Simulation summary

Formula & Space group & Case & Theory & Result \\
\hline
MgZnO2 & P4/nmm & at 3 GPa & DFT-r2SCAN & cell length a 2.982 Å; c lattice constant 8.433 Å; theoretical density 5.388 g/cm^3; average nearest-neighbor distance ⟨d$_{NN}$⟩ 2.089 Å; min. Zn–1NN distance 2.109 Å; first-shell Zn bond distance (max.) 2.135 Å \\
TaZrC2 & R3m & on the lattice of TaNbC2 & optB88-vdW & computed bandgap energy 0.00 eV \\
Co$_5$Ta & Cmmm & using the TaRh$_5$ cell parameters & r2SCAN+rVV10 & net magnetic moment μ 1.28 μB/atom \\
RuCoPbO6 & P312 & - & MACE-MPA-0 (machine-learned potential) & elastic stiffness coefficient c$_{44}$ 27.84 GPa; Voigt-Reuss-Hill Poisson ratio ν$_{VRH}$ 0.300; polycrystalline longitudinal sound velocity 4.160 km s⁻¹; S-wave velocity of the polycrystalline material 2.222 km s⁻¹; Debye temperature from elastic constants 316.1 K \\
Si4C3Ge & P-43m & at 3 GPa & MS1 & mean atomic volume 12.5 Å³ per atom \\
MoWSiGe$_3$ & Cm & uniaxial [100] strain of +0.5% & optB88-vdW & mean density of states in a window of roughly ±0.2 eV centred on E$_F$ 0.205 states/eV per atom \\
AlZn$_2$AgSeS$_3$ & Cm & - & DFT-PBEsol & direction-averaged hole mass m$_h$ (harmonic mean) 0.431 mₑ; shear modulus (VRH average) 26.81 GPa; isotropic Young's modulus in the Voigt–Reuss–Hill (VRH) scheme 71.69 GPa; Γ-point frequency of the computational cell's topmost phonon branch 433.6 cm⁻¹; E$_{mix}$ (ref. AgZn$_2$AlSe$_4$ and AgZn$_2$AlS$_4$, both I$\bar{4}$2m) 4.230 meV/atom; Voigt-Reuss-Hill Poisson ratio ν$_{VRH}$ 0.337 \\
AlSbSiS & P3m1 & - & rev-vdW-DF2 & softest optical mode frequency at q = 0 (negative if unstable) 70.70 cm⁻¹; isotropic average of the lattice thermal conductivity tensor at 300 K 16.27 W m⁻¹ K⁻¹; 300 K lattice thermal conductivity (LTC) transverse to the c axis 23.40 W m⁻¹ K⁻¹; c-axis lattice thermal conductivity at 300 K 2.012 W m⁻¹ K⁻¹; lattice thermal conductivity (κ$_{xx}$ + κ$_{yy}$ + κ$_{zz}$)/3 at 300 K with one isotope per element 16.58 W m⁻¹ K⁻¹ \\
Pt$_2$TiS$_2$Se$_4$ & C2/m & using the HfPt$_2$S$_2$Se$_4$ cell parameters & r2SCAN+D3(BJ) & average nearest-neighbor distance ⟨d$_{NN}$⟩ 2.469 Å; ⟨d$_{NN}$⟩ (Ti site, 6-fold coordination) 2.504 Å \\
Cd$_4$MgS$_5$ & R3m & - & DFT-PBEsol & softest optical mode frequency at q = 0 (negative if unstable) 29.43 cm⁻¹ \\
AuScLaSi$_2$ & I$\bar{4}$m2 & - & DFT-PBEsol & ρλ perpendicular to the c-axis 30.02 10⁻¹⁶ Ω m²; c-axis resistivity scaling figure of merit (ρ$_{0λ}$) 15.10 10⁻¹⁶ Ω m²; Voigt-Reuss-Hill Poisson ratio ν$_{VRH}$ 0.277; polycrystalline longitudinal sound velocity 4.882 km s⁻¹; S-wave velocity of the polycrystalline material 2.712 km s⁻¹; Debye temperature from elastic constants 330.9 K \\
InIr$_2$Sc & Fm$\bar{3}$m & - & SevenNet-0 (machine-learned potential) & mean atomic volume 16.9 Å³ per atom \\